Computed values

| Crystal | Symmetry | Theory | Total magnetic moment per atom [μB per atom] |
|---|---|---|---|
| tetragonal Fe5Pt4 | I4/mmm | r²SCAN | 1.9 |
| CsCr3Te5 | C2/m | r²SCAN+rVV10 | 1.0 |
| tetragonal Zr2MnB2 | P4/mbm | r²SCAN | 0.0 |
| orthorhombic Ba2AlZrS5 | Cmc21 | r²SCAN+rVV10 | 0.0 |
| monoclinic PdAsO4 | C2/c | r²SCAN | 0.0 |
| orthorhombic NiP2TeO9 | Pnma | r²SCAN+U | 0.0 |
| triclinic LiNpVO6 | P-1 | r²SCAN+U | 0.1 |
| Na4Sc3UTe8 | R-3m | r²SCAN+rVV10 | 0.0 |
| ZnMnTiS4 | Imma | r²SCAN | 0.0 |
| tetragonal Ba4Sb2N | I4/mmm | r²SCAN+rVV10 | 0.1 |
| orthorhombic Na3MnH7 | Fmm2 | r²SCAN | 0.0 |
| ScTi3As2 | I4mm | r²SCAN | 0.0 |
| monoclinic Np2Tc3Si4 | P21/c | r²SCAN | 0.8 |
| monoclinic Na3Mn2PaTe6 | C2/m | r²SCAN+rVV10 | 0.0 |
| monoclinic Ba2HgNpS6 | P21/c | r²SCAN+rVV10 | 0.0 |
| rhombohedral BiFeF6 | R-3 | r²SCAN+U | 0.0 |